Computed values

- O7Pb2Ta2 (space group R-3m): r2SCAN meta-GGA net spin moment 0.00 μ_B/atom
- CsGa4IrSb2 (space group P4/mmm): r2SCAN meta-GGA net spin moment 0.00 μ_B/atom
- MoNRe (space group P63mc): r2SCAN meta-GGA net spin moment 0.00 μ_B/atom
- Ag2Lu4Na3O10Y (space group R-3m): r²SCANh net spin moment 0.00 μ_B/atom
- Er2OS2 (space group P21/c): r2SCAN meta-GGA (remark: 4f moments left out) net spin moment 0.00 μ_B/atom
- Co3Pt21Tm8 (space group I4/mmm): r2SCAN meta-GGA (remark: 4f moments left out; the magnetic order is undecided) net spin moment 0.19 μ_B/atom
- NiGa2Se4 (space group P-3m1): r2SCAN meta-GGA net spin moment 0.00 μ_B/atom
- NiP6Pt (space group C2/m): r2SCAN meta-GGA net spin moment 0.00 μ_B/atom
- TlBa2AlS4 (space group Pnma): r²SCAN+rVV10 net spin moment 0.00 μ_B/atom
- Li2O8Ti3Zn (space group P213): DFT (PBEsol) net spin moment 0.00 μ_B/atom
- Sn2W3O8 (space group R3m): HSEsol net spin moment 0.00 μ_B/atom
- KCuHfS3 (space group Cmcm): r²SCAN+rVV10 net spin moment 0.00 μ_B/atom
- orthorhombic SiP2 (space group Pnma): r2SCAN meta-GGA net spin moment 0.00 μ_B/atom
- C9CsGaSbTe (space group Cm): r²SCAN+rVV10 net spin moment 0.00 μ_B/atom
- Ba3Lu2O9W (space group P-3m1): r2SCAN meta-GGA net spin moment 0.00 μ_B/atom
- Nb2Se2Si (space group P63/mmc): r2SCAN meta-GGA net spin moment 0.00 μ_B/atom
- Ag5O8V2 (space group P-4): r2SCAN meta-GGA net spin moment 0.06 μ_B/atom
- Co3CrFeRhSi2 (space group Pmm2): r2SCAN meta-GGA net spin moment 1.25 μ_B/atom
- Ba3Cu2F3NaSe3 (space group Pmmn): HSE06 hybrid DFT net spin moment 0.00 μ_B/atom
- Ge7SiO16 (space group P2): r2SCAN meta-GGA net spin moment 0.00 μ_B/atom
- As2CaO8Th (space group I-4m2): r2SCAN meta-GGA net spin moment 0.00 μ_B/atom
- Ge2NF (space group I-42d): r2SCAN meta-GGA net spin moment 0.00 μ_B/atom
- Bi2K (space group P4/nmm): r²SCAN+rVV10 net spin moment 0.00 μ_B/atom
- K2Mo2O8Sn (space group P1): HSE06 hybrid DFT net spin moment 0.00 μ_B/atom
- Ac3CsS2Sb2 (space group R-3m): r²SCAN+rVV10 net spin moment 0.00 μ_B/atom
- MoNbSe (space group P4/nmm): r²SCAN+rVV10 net spin moment 0.00 μ_B/atom
- Co2Th (space group P6/mmm): r²SCAN+rVV10 net spin moment 0.00 μ_B/atom
- C3Mo2Tc2 (space group P-6m2): r2SCAN meta-GGA net spin moment 0.00 μ_B/atom
- Mn12P23S (space group P1): r2SCAN meta-GGA (remark: the magnetic order is undecided) net spin moment 0.01 μ_B/atom
- GaNi4Y (space group Cmmm): r2SCAN meta-GGA net spin moment 0.00 μ_B/atom
- B2Fe2Ga (space group Cmmm): r2SCAN meta-GGA net spin moment 0.61 μ_B/atom
- Pt2Ti13N12 (space group R-3m): r2SCAN meta-GGA net spin moment 0.00 μ_B/atom